Calculated properties

LDA gives CaPdTe in I41md, #109 (remark: doubtful: it includes the strain energy of another functional's geometry) an enthalpy of formation of -1.02 eV atom⁻¹.
BLYP gives Mg3HfPd4 in P4/mmm, #123 (remark: doubtful: it includes the strain energy of another functional's geometry) an enthalpy of formation of -0.77 eV atom⁻¹.
r²SCAN predicts that Ti2Mg in Cmcm, #63 has an enthalpy of formation of 0.19 eV atom⁻¹.
optB88-vdW gives Co2Ni4AlGe5 in I4/mmm, #139 (remark: doubtful: it includes the strain energy of another functional's geometry) an enthalpy of formation of -0.08 eV atom⁻¹.
HSE06+D3(BJ) predicts that V4Te7Se in P3m1 has an enthalpy of formation of -0.55 eV atom⁻¹.
SevenNet-l3i5 (machine-learned potential) gives Ti3MoSi2 in Cmmm an enthalpy of formation of -0.59 eV atom⁻¹.
HSE06 predicts that TaWPd2 in P4mm has an enthalpy of formation of -0.14 eV atom⁻¹.
GGA-PBEsol gives MgHgSeTe in R3m, #160 an enthalpy of formation of -0.60 eV atom⁻¹.
r²SCAN predicts that AgCdVSO3 in P1, #1 has an enthalpy of formation of -1.46 eV atom⁻¹.
WC gives Pd6InSn in Fm-3m (remark: doubtful: it includes the strain energy of another functional's geometry) an enthalpy of formation of -0.50 eV atom⁻¹.
HSE06 predicts that BaMgSn2Te4 in P2/m, #10 (remark: doubtful: it includes the strain energy of another functional's geometry) has an enthalpy of formation of -0.78 eV atom⁻¹.
r²SCAN gives Ag2SiTe3 in Cmc21, #36 an enthalpy of formation of -0.10 eV atom⁻¹.